Computed values

1. Al(CH3)2I adsorbed on the Mo (111) facet: rev-vdW-DF2 (remark: this method missed its lab check on binding energies; some starts fell apart, so it may be short-lived) free energy of adsorption with harmonic vibrational contributions at 200 °C and 10 Pa -2.08 eV, free energy of adsorption with harmonic vibrational contributions at 300 °C and 10 Pa -1.78 eV, free energy of adsorption with harmonic vibrational contributions at 400 °C and 10 Pa -1.48 eV
2. CH3I adsorbed on Cu(111): rev-vdW-DF2 (remark: this method missed its lab check on binding energies) free energy of adsorption with harmonic vibrational contributions at 200 °C and 10 Pa 0.50 eV, free energy of adsorption with harmonic vibrational contributions at 300 °C and 10 Pa 0.71 eV, free energy of adsorption with harmonic vibrational contributions at 400 °C and 10 Pa 0.92 eV
3. NH3 adsorbed on the Al/Ni-terminated NiAl(110) surface: r2SCAN+rVV10//rev-vdW-DF2 (remark: the same calculation in rev-vdW-DF2 missed its lab check on binding energies) free energy of adsorption with harmonic vibrational contributions at 200 °C and 10 Pa 0.12 eV, free energy of adsorption with harmonic vibrational contributions at 300 °C and 10 Pa 0.33 eV, free energy of adsorption with harmonic vibrational contributions at 400 °C and 10 Pa 0.54 eV
4. SiHI3 adsorbed on the Co/Si-terminated CoSi(100) surface: optB88-vdW//rev-vdW-DF2 (remark: the same calculation in rev-vdW-DF2 missed its lab check on binding energies; an adsorbate has partly split; some starts fell apart, so it may be short-lived) free energy of adsorption with harmonic vibrational contributions at 200 °C and 10 Pa -1.49 eV, free energy of adsorption with harmonic vibrational contributions at 300 °C and 10 Pa -1.21 eV, free energy of adsorption with harmonic vibrational contributions at 400 °C and 10 Pa -0.94 eV
5. Al(CH3)3 on Al-terminated θ-CuAl2(001): r2SCAN+rVV10//rev-vdW-DF2 (remark: the same calculation in rev-vdW-DF2 missed its lab check on binding energies) free energy of adsorption with harmonic vibrational contributions at 200 °C and 10 Pa 0.17 eV, free energy of adsorption with harmonic vibrational contributions at 300 °C and 10 Pa 0.43 eV, free energy of adsorption with harmonic vibrational contributions at 400 °C and 10 Pa 0.69 eV
6. Al(CH3)2Cl adsorbed on the Al/Co-terminated CoAl(110) surface: RPBE//rev-vdW-DF2 (remark: the same calculation in rev-vdW-DF2 missed its lab check on binding energies; some starts fell apart, so it may be short-lived) free energy of adsorption with harmonic vibrational contributions at 200 °C and 10 Pa 0.78 eV, free energy of adsorption with harmonic vibrational contributions at 300 °C and 10 Pa 1.05 eV, free energy of adsorption with harmonic vibrational contributions at 400 °C and 10 Pa 1.31 eV
7. RhCl3 adsorbed on the Rh (111) facet: r2SCAN+rVV10//rev-vdW-DF2 (remark: the same calculation in rev-vdW-DF2 missed its lab check on binding energies; some starts fell apart, so it may be short-lived; the slab's lower magnetic state isn't used) free energy of adsorption with harmonic vibrational contributions at 200 °C and 10 Pa -3.94 eV, free energy of adsorption with harmonic vibrational contributions at 300 °C and 10 Pa -3.66 eV, free energy of adsorption with harmonic vibrational contributions at 400 °C and 10 Pa -3.39 eV
8. N2 adsorbed on the Al/Rh-terminated RhAl(110) surface: optB88-vdW//rev-vdW-DF2 (remark: the same calculation in rev-vdW-DF2 missed its lab check on binding energies) free energy of adsorption with harmonic vibrational contributions at 200 °C and 10 Pa 0.57 eV, free energy of adsorption with harmonic vibrational contributions at 300 °C and 10 Pa 0.79 eV, free energy of adsorption with harmonic vibrational contributions at 400 °C and 10 Pa 1.00 eV
9. MoF3(ads) on β-Mo2N(001) (Mo/N-term.): optB88-vdW//rev-vdW-DF2 (remark: the same calculation in rev-vdW-DF2 missed its lab check on binding energies) free energy of adsorption with harmonic vibrational contributions at 200 °C and 10 Pa -3.25 eV, free energy of adsorption with harmonic vibrational contributions at 300 °C and 10 Pa -2.95 eV, free energy of adsorption with harmonic vibrational contributions at 400 °C and 10 Pa -2.66 eV
10. Al(acac)I2 adsorbed on Al/Sc-terminated Al3Sc(111), acac: acetylacetonate: optB88-vdW//rev-vdW-DF2 (remark: the same calculation in rev-vdW-DF2 missed its lab check on binding energies) free energy of adsorption with harmonic vibrational contributions at 200 °C and 10 Pa -0.93 eV, free energy of adsorption with harmonic vibrational contributions at 300 °C and 10 Pa -0.61 eV, free energy of adsorption with harmonic vibrational contributions at 400 °C and 10 Pa -0.30 eV
11. CH3C(CH2)OH(ads) on RuAl(100) with Al termination: optB88-vdW//rev-vdW-DF2 (remark: the same calculation in rev-vdW-DF2 missed its lab check on binding energies) free energy of adsorption with harmonic vibrational contributions at 200 °C and 10 Pa -0.15 eV, free energy of adsorption with harmonic vibrational contributions at 300 °C and 10 Pa 0.13 eV, free energy of adsorption with harmonic vibrational contributions at 400 °C and 10 Pa 0.41 eV
12. Al(C2H5)F2 adsorbed on Al-terminated Al3Ta(110): optB88-vdW//rev-vdW-DF2 (remark: the same calculation in rev-vdW-DF2 missed its lab check on binding energies) free energy of adsorption with harmonic vibrational contributions at 200 °C and 10 Pa -0.80 eV, free energy of adsorption with harmonic vibrational contributions at 300 °C and 10 Pa -0.52 eV, free energy of adsorption with harmonic vibrational contributions at 400 °C and 10 Pa -0.24 eV
13. CH3F adsorbed on the Ir (211) facet: r2SCAN+rVV10//rev-vdW-DF2 (remark: the same calculation in rev-vdW-DF2 missed its lab check on binding energies) free energy of adsorption with harmonic vibrational contributions at 200 °C and 10 Pa 0.54 eV, free energy of adsorption with harmonic vibrational contributions at 300 °C and 10 Pa 0.73 eV, free energy of adsorption with harmonic vibrational contributions at 400 °C and 10 Pa 0.93 eV
14. surface-bound SiCl2 on (10-11)-oriented hexagonal MoSi2 with silicon termination: rev-vdW-DF2 (remark: this method missed its lab check on binding energies; some starts fell apart, so it may be short-lived) free energy of adsorption with harmonic vibrational contributions at 200 °C and 10 Pa -1.07 eV, free energy of adsorption with harmonic vibrational contributions at 300 °C and 10 Pa -0.81 eV, free energy of adsorption with harmonic vibrational contributions at 400 °C and 10 Pa -0.55 eV
15. SiH3F(ads) on NiSi2(111) with Si termination: r2SCAN+rVV10//rev-vdW-DF2 (remark: the same calculation in rev-vdW-DF2 missed its lab check on binding energies) free energy of adsorption with harmonic vibrational contributions at 200 °C and 10 Pa 0.80 eV, free energy of adsorption with harmonic vibrational contributions at 300 °C and 10 Pa 1.01 eV, free energy of adsorption with harmonic vibrational contributions at 400 °C and 10 Pa 1.21 eV
16. TiF4(ads) on Al3Ti(110) with Al termination: RPBE//rev-vdW-DF2 (remark: the same calculation in rev-vdW-DF2 missed its lab check on binding energies) free energy of adsorption with harmonic vibrational contributions at 200 °C and 10 Pa 0.11 eV, free energy of adsorption with harmonic vibrational contributions at 300 °C and 10 Pa 0.39 eV, free energy of adsorption with harmonic vibrational contributions at 400 °C and 10 Pa 0.66 eV
17. CH3Cl adsorbed on Si-terminated MnP-type RhSi(011) (axes b < a < c): optB88-vdW//rev-vdW-DF2 (remark: the same calculation in rev-vdW-DF2 missed its lab check on binding energies) free energy of adsorption with harmonic vibrational contributions at 200 °C and 10 Pa 0.58 eV, free energy of adsorption with harmonic vibrational contributions at 300 °C and 10 Pa 0.78 eV, free energy of adsorption with harmonic vibrational contributions at 400 °C and 10 Pa 0.98 eV
18. surface-bound HCN on silicon-terminated C54-TiSi2(111): optB88-vdW//rev-vdW-DF2 (remark: the same calculation in rev-vdW-DF2 missed its lab check on binding energies) free energy of adsorption with harmonic vibrational contributions at 200 °C and 10 Pa -0.39 eV, free energy of adsorption with harmonic vibrational contributions at 300 °C and 10 Pa -0.12 eV, free energy of adsorption with harmonic vibrational contributions at 400 °C and 10 Pa 0.14 eV
19. SiI2 adsorbed on Ni-terminated δ-Ni2Si(100) (axes b < a < c): optB88-vdW//rev-vdW-DF2 (remark: the same calculation in rev-vdW-DF2 missed its lab check on binding energies; a bond is so stretched that an adsorbate may be little more than its pieces) free energy of adsorption with harmonic vibrational contributions at 200 °C and 10 Pa -2.14 eV, free energy of adsorption with harmonic vibrational contributions at 300 °C and 10 Pa -1.87 eV, free energy of adsorption with harmonic vibrational contributions at 400 °C and 10 Pa -1.61 eV
20. AlCpI2 adsorbed on Al/Ir-terminated IrAl(110): r2SCAN+rVV10//rev-vdW-DF2 (remark: the same calculation in rev-vdW-DF2 missed its lab check on binding energies; some starts fell apart, so it may be short-lived) free energy of adsorption with harmonic vibrational contributions at 200 °C and 10 Pa -2.54 eV, free energy of adsorption with harmonic vibrational contributions at 300 °C and 10 Pa -2.22 eV, free energy of adsorption with harmonic vibrational contributions at 400 °C and 10 Pa -1.90 eV
21. SiH2Cl2 adsorbed on the Ni/Si-terminated NiSi(111) surface: rev-vdW-DF2 (remark: this method missed its lab check on binding energies) free energy of adsorption with harmonic vibrational contributions at 200 °C and 10 Pa 0.76 eV, free energy of adsorption with harmonic vibrational contributions at 300 °C and 10 Pa 0.98 eV, free energy of adsorption with harmonic vibrational contributions at 400 °C and 10 Pa 1.21 eV
22. SiO adsorbate on PtSi(011) with Si termination, indexed with axes b < a < c: optB88-vdW//rev-vdW-DF2 (remark: the same calculation in rev-vdW-DF2 missed its lab check on binding energies) free energy of adsorption with harmonic vibrational contributions at 200 °C and 10 Pa -1.32 eV, free energy of adsorption with harmonic vibrational contributions at 300 °C and 10 Pa -1.07 eV, free energy of adsorption with harmonic vibrational contributions at 400 °C and 10 Pa -0.82 eV
23. SiCl2 adsorbed on Si-terminated ZrSi2(021) (axes c < a < b): rev-vdW-DF2 (remark: this method missed its lab check on binding energies) free energy of adsorption with harmonic vibrational contributions at 200 °C and 10 Pa -1.02 eV, free energy of adsorption with harmonic vibrational contributions at 300 °C and 10 Pa -0.77 eV, free energy of adsorption with harmonic vibrational contributions at 400 °C and 10 Pa -0.51 eV
24. surface-bound SiCl2 on silicon-terminated tetragonal WSi2(112): r2SCAN+rVV10//rev-vdW-DF2 (remark: the same calculation in rev-vdW-DF2 missed its lab check on binding energies) free energy of adsorption with harmonic vibrational contributions at 200 °C and 10 Pa -1.28 eV, free energy of adsorption with harmonic vibrational contributions at 300 °C and 10 Pa -1.02 eV, free energy of adsorption with harmonic vibrational contributions at 400 °C and 10 Pa -0.76 eV